Computed values

Task: estimate the r2SCAN with spin–orbit coupling result for p-type transport in Sn₅O₂(PO₄)₂ [P1̄].
Answer: thermoelectric power (TEP) at 600 K with doping of 1e+18 per cubic centimetre 695 μV K⁻¹, thermoelectric power (TEP) at 600 K with doping of 1e+19 per cubic centimetre 497 μV K⁻¹, thermoelectric power (TEP) at 600 K with doping of 1e+20 per cubic centimetre 302 μV K⁻¹ and thermoelectric power (TEP) at 600 K with doping of 1e+21 per cubic centimetre 130 μV K⁻¹

Task: estimate the PBEsol with spin–orbit coupling result for Ir₂ZnAl [P4/mmm].
Answer: electrical resistivity along the a axis at 300 K 4.1 μΩ·cm and c-axis resistivity at 300 K 5.0 μΩ·cm

Task: estimate the r2SCAN with spin–orbit coupling result for p-type transport in InSeS [P2₁/c].
Answer: peak τ-scaled power factor σS²/τ at 300 K 9.0 ×10¹⁰ W/(m K² s), peak τ-scaled power factor σS²/τ at 600 K 23 ×10¹⁰ W/(m K² s) and peak τ-scaled power factor σS²/τ at 900 K 34 ×10¹⁰ W/(m K² s)

Task: estimate the r²SCAN result for Ba₃ZnB₅O₁₀(PO₄) [Pmn2₁] (300 K).
Answer: force from third-order IFCs as % of that from second-order IFCs at classical thermal displacements 13, four-phonon share of heat-carrying phonon scattering in per cent 10 and coherence contribution to lattice thermal conductivity in percent 26